gas-phase dissociative ionization e⁻ + Si(vinyl)F → SiF⁺ + C2H3 + 2 e⁻ by B2GP-PLYP-D3(BJ)//ωB97X-D3(BJ) (remark: not checked against measurements) → minimum energy thermochemically required for the reaction at 0 K 10.98 eV